Simulation summary

Compound	Case	Functional	Remark	Result
beta-Ga2O3	Ti substituting for Ga (Ti_{Ga}), on the Ga site with 6 O neighbours at a mean 2.00 Å, net spin 0 μB at charge +1 and 1 μB at charge 0	r²SCAN	from an extrapolated curve; such values missed their lab check	relaxation energy (charge 0, from the geometry of charge +1) 0.77 eV; Huang Rhys factor (charge 0, from the geometry of charge +1) 14
sapphire (Al2O3)	vacancy–C defect pair (V_{O}–C_{O}), net spin 0 μB at charge 0 and 1 μB at charge -1	HISS	a lower electronic state was found; such values missed their lab check	relaxation energy (charge 0, from the geometry of charge -1) 1.47 eV; Huang Rhys factor (charge 0, from the geometry of charge -1) 26; effective phonon energy (charge 0, along the 0/-1 configuration coordinate) 48 meV; relaxation energy (charge -1, from the geometry of charge 0) 1.53 eV; Huang Rhys factor (charge -1, from the geometry of charge 0) 28; effective phonon energy (charge -1, along the 0/-1 configuration coordinate) 47 meV